gallium zinc oxide (amorphous, 1 Ga per 1 Zn), Zn atom (bonded to 4 O; 3.41 Å from the defect) at an O vacancy holding two H (charge +2; as one H on metal and a hydroxyl; the missing O was bonded to 2 Ga and 1 Zn; nearest metals Ga at 1.7 Å, Ga at 1.9 Å, Zn at 2.3 Å, Zn at 2.7 Å and Ga at 3.4 Å) | r²SCAN (remark: not checked against measurements; a learned potential made the glass; without the cell's charged background, about 0.2 eV higher per unit of positive charge; with the core hole its sign may differ) | initial-state Zn 1s binding-energy shift (relative to its element's mean in the defect-free film) 0.15 eV | initial-state Zn 1s binding-energy shift (relative to the same atom without the defect) -0.09 eV
gallium zinc oxide (amorphous, 2 Ga per 1 Zn), Zn atom (bonded to 4 O; 2.59 Å from the defect) at interstitial H (charge -1; as a hydroxyl; nearest metals Ga at 2.4 Å, Zn at 2.5 Å, Zn at 2.6 Å, Zn at 2.6 Å and Ga at 2.7 Å) | r²SCAN (remark: not checked against measurements; a learned potential made the glass; metals trap two of the electrons; includes a lasting rearrangement of the glass; without the cell's charged background, about 0.2 eV higher per unit of positive charge; with the core hole its sign may differ) | initial-state Zn 1s binding-energy shift (relative to its element's mean in the defect-free film) -0.27 eV | initial-state Zn 1s binding-energy shift (relative to the same atom without the defect) -0.05 eV
a-In–Ga–Zn–O with cation ratio In:Ga:Zn = 1:3:6, Zn atom (bonded to 4 O; 3.34 Å from the defect) at an O vacancy (charge +2; the missing O was bonded to 1 Ga and 2 Zn; nearest metals Zn at 2.3 Å, Zn at 2.4 Å, Zn at 2.9 Å, Ga at 3.0 Å and Ga at 3.1 Å) | r²SCAN (remark: not checked against measurements; a learned potential made the glass; includes a lasting rearrangement of the glass; without the cell's charged background, about 0.2 eV higher per unit of positive charge; with the core hole its sign may differ) | initial-state Zn 1s binding-energy shift (relative to its element's mean in the defect-free film) -0.39 eV | initial-state Zn 1s binding-energy shift (relative to the same atom without the defect) -0.27 eV
amorphous In-Zn oxide (In:Zn = 1:5), Zn atom (bonded to 4 O; 3.82 Å from the defect) at an O vacancy (charge 0; the missing O was bonded to 4 Zn; nearest metals Zn at 1.6 Å, Zn at 1.8 Å, Zn at 1.8 Å, Zn at 2.2 Å and Zn at 2.7 Å) | r²SCAN (remark: not checked against measurements; a learned potential made the glass; it may ionize in a larger cell; with the core hole its sign may differ) | initial-state Zn 1s binding-energy shift (relative to its element's mean in the defect-free film) -0.17 eV | initial-state Zn 1s binding-energy shift (relative to the same atom without the defect) -0.06 eV